Computed values

* Mg₃Cu₂In (space group No. 123), in the Mg₃Au₂In lattice: SG4 average DOS within approximately ±0.2 eV of the Fermi level 0.320 states/eV per atom